Simulation summary

PBEsol predicts that AuAg2Sn (space group Pmm2, orthorhombic) ((010)-plane biaxial strain: +0.8%) has an average volume per atom of 19.0 Å3/atom.